[DFT-r2SCAN] InAlO₃ (R3c): average electron effective mass = 0.31 m_0
[DFT-HSE06] monoclinic ZrO2 (P21/c), +2.25% shear strain between [100] and [010]: average electron effective mass = 1.58 m_0
[vdW-DF-cx] Sr2CdZnO2Se2 (P3m1), on the lattice of Sr2CdZnO2S2: average electron effective mass = 0.20 m_0
[DFT-HSE06] Ca₃Ga₃Si₂SbO₁₄ (P321), under biaxial strain of +3% in the (0001) plane: average electron effective mass = 0.43 m_0
[DFT-r2SCAN] CaTiN2O8 (C2/m) (remark: doubtful): average electron effective mass = 1.76 m_0
[DFT-r2SCAN] Ge₂SnSiO₈ (Pmmm): average electron effective mass = 0.28 m_0
[DFT-HSE06] SrZrN₂ (I4̄2d), at a pressure of 4.5 GPa: average electron effective mass = 0.59 m_0
[MGGAC] indium niobate (InNbO₄) (P2/c), under biaxial strain of -1% in the (001) plane (remark: doubtful): average electron effective mass = 1.29 m_0
[PBEsol+D3(BJ)] thiourea phase I (CH₄N₂S): average electron effective mass = 2.09 m_0
[rVV10] fcc Ar (Fm-3m): average electron effective mass = 0.54 m_0 [expt.: electron mass = 0.5 m_e (solid, from Wannier series of Xe impurity, impurity exciton spectra)]
[r2SCAN+D3(BJ)] C₂H₈IN (C2/m), at a pressure of 4.5 GPa: average electron effective mass = 0.62 m_0
[mBJ] In₂AlSb₃ (Imm2): average electron effective mass = 0.06 m_0
[DFT-r2SCAN] BaBF5 (Pmn21), +1.5% biaxial strain in the (001) plane, other dimensions held: average electron effective mass = 0.59 m_0
[DFT-r2SCAN] Sr₂BiTaO₆ (Fm3̄m): average electron effective mass = 0.63 m_0
[DFT-r2SCAN] ZnGe₂O₅ (P1̄): average electron effective mass = 0.27 m_0
[HLE16] KNa₂P (R3m): average electron effective mass = 0.28 m_0
[DFT-PBEsol] BAl₄As₄Sb (I4̄m2) (remark: doubtful: the gap is so narrow that the bands may be inverted): average electron effective mass = 0.16 m_0
[DFT-r2SCAN] Ga₂B₂P₃Sb (R3m), under biaxial strain of +3% in the (0001) plane: average electron effective mass = 0.19 m_0
[AM05] demicheleite-(Br) (bismuth sulfobromide) (Pnma): average electron effective mass = 0.38 m_0
[r2SCAN+rVV10] lead carbonate (PbCO₃) (Pmmn), at a pressure of 2 GPa: average electron effective mass = 1.38 m_0
[SCAN+rVV10] pyrite-type SiN₂, +2.4% (001) biaxial strain, out-of-plane dimension fixed: average electron effective mass = 0.60 m_0
[DFT-PBEsol] HgAlNO (Pmma): average electron effective mass = 0.59 m_0
[DFT-HSE06] Cs₂InH₅ (P4/mmm): average electron effective mass = 0.42 m_0
[DFT-PBEsol] magnesium acetylide (MgC₂) (P4₂/mnm), under biaxial strain of -1.5% in the (100) plane: average electron effective mass = 0.43 m_0
[SCAN+rVV10] PtSSe (P6₃mc): average electron effective mass = 0.27 m_0
[TASK] BiSF (P3m1): average electron effective mass = 0.40 m_0
[mTASK] CsO₂Cl (Cmcm): average electron effective mass = 1.14 m_0
[HLE17] BaCa4Bi2O2 (Pmm2): average electron effective mass = 0.22 m_0
[DFT-r2SCAN] lead zinc tungstate (Pb₂ZnWO₆) (Fm3̄m): average electron effective mass = 1.41 m_0
[DFT-PBEsol] CsLi3S2 (P-4m2): average electron effective mass = 0.38 m_0
[GLLB-SC] Mg₂Sn₂P₃As (C2): average electron effective mass = 0.16 m_0
[r2SCAN+rVV10] PbAl₂ZrO₆ (R32): average electron effective mass = 1.30 m_0